Computed values

[transition-state theory on ωB97M-V//r²SCAN+rVV10] amorphous Si3N4 with 4.3×10¹⁴ cm⁻² NH2 and 4.3×10¹⁴ cm⁻² NH, butanethiol adsorbed, 1.16 nm² cell, gas at 10 Pa (remark: not checked against measurements; one patch of a glass that a learned potential made; the slab has a lower form): log10 of the equilibrium fractional coverage by the intact molecule, ignoring reactions (250 °C) = -6.5
[LAK on r²SCAN geometries] reduced-density amorphous InGaZnO4 (ρ = 5.24 g cm⁻³), 24 Zn atoms, defect-free, quenched sample 6 (remark: such values missed their lab check; a learned potential made the glass): mean size of the quadrupole coupling C_Q of ⁶⁷Zn (over all) = 28.0 MHz, mean size of the quadrupole coupling C_Q of ⁶⁷Zn (over the 3 bonded to 3 O) = 50.1 MHz, mean size of the quadrupole coupling C_Q of ⁶⁷Zn (over the 18 bonded to 4 O) = 25.8 MHz, mean size of the quadrupole coupling C_Q of ⁶⁷Zn (over the 3 bonded to 5 O) = 19.1 MHz
[r²SCAN+rVV10] 1T-SnSe2 (monolayer, free-standing), defect: Bi adatom (remark: depends on the cell's size; not checked against measurements): binding energy of the free neutral atom to the sheet (positive if bound) = 1.72 eV
[RPBE at r²SCAN's lattice] c-elemental silicon, Mg substitutional (MgSi), charge +1, Td symmetry: mean distance from Mg to 4 Si neighbours (for the defect's Mg, 64-site cell, one k-point) = 2.599 Å
[RPBE//r²SCAN+rVV10] clean (110) facet of W, reaction C6H18NSi2* + H2O → SiMe3(NHSiMe3) + OH* at a full inhibitor layer of hexamethyldisilazane (bound by SiMe3(NHSiMe3) → Si2C6H18N* + ½ H2; 2.0 per nm²), 1.48 nm² cell (remark: r2SCAN+rVV10 missed its lab check on layers' densities and losses; a higher saddle may lie on the way; includes a rearrangement of the surface; some of the layer's molecules broke further as it was packed): activation barrier (from the adsorbed state) = 0.14 eV
[harmonic transition-state theory on optB88-vdW//rev-vdW-DF2] dissociation of adsorbed Ta(NH3)F3 to adsorbed TaF3 and NH3 on N-terminated ε-TaN(10-11) (remark: the same calculation in rev-vdW-DF2 missed its lab check on barriers): log10 of the forward rate constant in s⁻¹ (200 °C) = 9.4, log10 of the forward rate constant in s⁻¹ (300 °C) = 10.0, log10 of the forward rate constant in s⁻¹ (400 °C) = 10.5, log10 of the backward rate constant in s⁻¹ (300 °C, per site at unit coverages) = 3.8
[DFT-r2SCAN] alpha-beryllium monoxide, B-H pair (B_Be–H_i), charge -2, C1 symmetry: bond length B-H (at the defect) = 1.135 Å, net spin moment = 0 μB
[r²SCAN-D4//ωB97X-D3(BJ)] gaseous SbH2(NMe2), name: (dimethylamido)dihydridoantimony (remark: not checked against measurements; the ion is at best metastable): adiabatic electron affinity = 0.00 eV, anion vertical detachment energy = 1.04 eV